Computed values

crystal  space group  case  expt.  functional  result
CoCu  #156  biaxially strained by +0.75% in the (0001) plane  -  r2SCAN  electronic density of states near the Fermi level (within about 0.2 eV) 0.543 states/eV per atom; spin polarisation of the electronic states near the Fermi level -49.94 %; largest on-site spin moment 1.921 μ_B
HfTi₃O₈  #21  -  -  HSE06  theoretical smallest direct gap 3.733 eV
BN  Fmm2  +2.4% uniaxial strain along [100], other dimensions held  -  r2SCAN+rVV10  hole conductivity effective mass (directional harmonic mean) 0.940 m_e; strain energy 13.81 meV per atom; tension-positive uniaxial stress 20.78 GPa
Y₂Ga₂AlN₅  #107  lattice fixed to that of Sc₂Ga₂AlN₅  -  PBE  average nearest-neighbor distance 2.012 Å; average distance from the Y site to its 6 nearest neighbors 2.248 Å
NiCu  #38  -  -  RPBE  cell volume per atom 11.7 Å3/atom
zavaritskite (BiOF)  -  -  a = 3.75, c = 6.22 Å (PbFCl type), density 9 g/cm³ (zavaritskite, measured specific gravity)  r2SCAN  a-axis length 3.746 Å; c 6.207 Å; ρ 9.305 g/cm3; average nearest-neighbor distance 2.435 Å; shortest interatomic distance involving Bi 2.277 Å
RuNiSi4  R-3m  -  -  MACE-MPA-0 (machine-learned potential)  bulk modulus K 154 GPa
CdIn₂Se₄  #121  biaxially strained by -1.2% in the (001) plane  -  MACE-MPA-0 (machine-learned potential)  cell volume per atom 30.2 Å3/atom